First-principles data

Calculations on monoclinic Nb$_{2}$TiWO$_{8}$ [Cm] with r2SCAN yield a density of states within about 0.4 eV of the Fermi level of 0.330 states/eV per atom.
Calculations on orthorhombic ZrTaNbN$_{3}$ [Amm2] (+1.5% uniaxial strain along [100]) with PBE yield a density of states within about 0.4 eV of the Fermi level of 0.324 states/eV per atom.
With r2SCAN, we obtain for orthorhombic ZrNbN$_{2}$ [Amm2] a density of states within about 0.4 eV of the Fermi level of 0.378 states/eV per atom and an energy relative to the Pmma order of -14.66 meV/atom.
With r2SCAN, we obtain for Mo8N5 [P-4m2] (on the lattice of Ti8N5) a density of states within about 0.4 eV of the Fermi level of 0.558 states/eV per atom.